Formula; Case; Method; Remark; Short lattice constant of the pseudocubic cell [Å]; Intermediate pseudocubic lattice constant [Å]; max(a_pc, b_pc, c_pc) [Å]
Sn-doped monoclinic ZrO2 (P21/c) with 3.12% of cation sites doped and uncompensated O vacancies on 3.12% of O sites; fully relaxed Zr31SnO62 supercell, one special quasi-random structure; DFT (PBEsol); not checked against measurements; 5.126; 5.193; 5.315
monoclinic (P21/c) Hf0.5Zr0.5O2 with Ba on 6.25% of the cation sites and compensating vacancies on 3.12% of the O sites; clamped to the polar phase's (001) plane at -2% biaxial strain, in its own lowest orientation, one quasi-random Hf15Zr15Ba2O62 cell; r2SCAN meta-GGA; not checked against measurements; 4.950; 5.206; 5.393
antipolar Pbca phase of HfO2 with Ca and Mo substituted on 6.25% and 6.25% of the cation sites, respectively; fully relaxed Hf28Ca2Mo2O64 supercell, one special quasi-random structure; r2SCAN meta-GGA; not checked against measurements; 5.015; 5.077; 5.229
P42/nmc tetragonal HfO2, Ca on 6.25% of cation sites, compensating O vacancies on 3.12% of O sites; fully relaxed Hf30Ca2O62 supercell, one special quasi-random structure; DFT (PBEsol); "not checked against measurements; the tetragonal cell is distorted, and is tetragonal only on average"; 5.087; 5.088; 5.127
Mo:Hf0.5Zr0.5O2, monoclinic P21/c, with Mo on 12.5% and compensating vacancies on 6.25% of the cation sites; fully relaxed Zr14Hf12Mo4O64 supercell, one special quasi-random structure; DFT (PBEsol); not checked against measurements; 5.073; 5.170; 5.300
B-substituted m-phase Hf0.5Zr0.5O2 (P21/c) with a B cation fraction of 6.25% and a compensating O-vacancy fraction of 1.56%; fully relaxed Hf15Zr15B2O63 supercell, one special quasi-random structure; DFT-LDA; not checked against measurements; 5.069; 5.126; 5.258
ZrO2 + 6.25 at.% Ge (cation basis), orthorhombic Pbca, antipolar; on a (001) polar-phase template at 0% epitaxial strain, in its own energetically favored orientation, one Zr30Ge2O64 quasirandom configuration; r2SCAN meta-GGA; not checked against measurements; 5.015; 5.053; 5.318
P42/nmc tetragonal ZrO2, Mg on 3.12% of cation sites, compensating O vacancies on 1.56% of O sites; on a (111) polar-phase template at +2% epitaxial strain, in its own energetically favored orientation, one Zr31MgO63 quasirandom configuration; r2SCAN meta-GGA; "not checked against measurements; the tetragonal cell is distorted, and is tetragonal only on average"; 5.124; 5.129; 5.248